First-principles data

[r2SCAN+rVV10//rev-vdW-DF2] CHCCC(a) → CCC(a) + CH(a), θ-CuAl2(001), Al termination (remark: not checked against measurements; the surface itself rearranges): reaction energy at infinite separation of the adsorbed species = 0.20 eV
[harmonic transition-state theory on rev-vdW-DF2] the reaction RuO(C6H6)* → Ru(C6H6)* + O* on Ru(10-15) (remark: this method missed its lab check on barriers; the barrier may be too low, as DFT didn't follow the whole path): log10 kb (s⁻¹ per site, unit coverages) at 300 °C = 5.4